PET-OMat-S (machine-learned potential) run on PdPt₅Ge₃ in Amm2, No. 38 (remark: doubtful: the cell and its end members may not have kept one structure) finished: energy of mixing from Pt2Ge and Pd2Ge in the P-62m structure = -19.24 meV/atom